Computed values

We ran DFT (r2SCAN) on an O atom (bonded to 1 In, 1 Ga and 2 Zn; 3.04 Å from the defect) at interstitial H (charge -1; as H on metal; nearest metals Zn at 1.6 Å, Zn at 1.7 Å, In at 3.2 Å, In at 3.2 Å and Ga at 3.3 Å) in non-crystalline InGaZnO4 (remark: such values missed their lab check; a learned potential made the glass; usually not the lowest form at this charge) and found that its quadrupole coupling C_Q of ¹⁷O is 2.65 MHz and its field-gradient asymmetry η is 0.15.